First-principles data

Formula, Space group, Functional, Result
LaMg3Zn, "P21/m, No. 11", DFT-r2SCAN, average Bader volume of La 28.1 Å³; average Bader volume of Mg 18.8 Å³; average Bader volume of Zn 38.9 Å³
Sn3Ge2Te6, "R-3m, No. 166", r2SCAN+rVV10, average Bader volume of Sn 24.0 Å³; average Bader volume of Ge 21.4 Å³; average Bader volume of Te 35.8 Å³
Ac3Pt4Si2, C2/m, DFT-r2SCAN, average Bader volume of Ac 24.3 Å³; average Bader volume of Pt 27.4 Å³; average Bader volume of Si 17.2 Å³
Ca2La2Pt3, R-3m, DFT-r2SCAN, average Bader volume of Ca 13.9 Å³; average Bader volume of La 24.4 Å³; average Bader volume of Pt 34.8 Å³